Simulation summary

1. Pca2_1 Hf₀.₅Zr₀.₅O₂ (001) slab in vacuum (6 cation layers), polar along c, Hf and Zr ordered in alternate layers, positive face with 2 adsorbed H₂O minus 1 H⁺, negative face with 2 adsorbed H₂O plus 1 H⁺, all per 26 Å²: LDA on r2SCAN+rVV10 geometries (remark: not checked against measurements) surface energy γ (mean of both faces, relative to the crystal and free H2O at 0 K) -0.6 J m⁻², total energy referenced to the bulk monoclinic (P21/c) crystal and isolated H₂O molecules at T = 0 K -126.5 meV per cation, parent bulk phase energy with the monoclinic (P21/c) bulk set to zero 43.9 meV per cation
2. Pca2_1 ZrO₂ (101) slab in vacuum (8 cation layers), polarization along c, 1 F⁻ adsorbed on the positive surface and 1 H⁺ on the negative surface per 37 Å² cell: r2SCAN+rVV10 (remark: not checked against measurements) surface energy γ (mean of both faces, relative to the crystal and free HF at 0 K) 1.3 J m⁻², total energy referenced to the bulk monoclinic (P21/c) crystal and isolated HF molecules at T = 0 K 408.7 meV per cation, parent bulk phase energy with the monoclinic (P21/c) bulk set to zero 34.8 meV per cation, E(products) − E(reactants) per pair of charges put on the faces when the bare slab takes up HF -3.938 eV
3. Pca2_1 HfO₂ (111) slab in vacuum (5 cation layers), polar axis ∥ c, O→N substitution on the (+) face and H⁺ added on the (−) face, 1 each per cell (45 Å²): LDA on r2SCAN+rVV10 geometries (remark: not checked against measurements) surface energy γ (mean of both faces, relative to the crystal and free NH3 and H2O at 0 K) 1.7 J m⁻², ΔE vs. bulk m-phase (P21/c) and free NH₃ and H₂O at 0 K 537.9 meV per cation, parent bulk phase energy with the monoclinic (P21/c) bulk set to zero 48.6 meV per cation, total-energy change from the pristine slab per charge pair introduced at the surfaces, with NH₃ as reactant and H₂O as product (negative = exothermic) 0.429 eV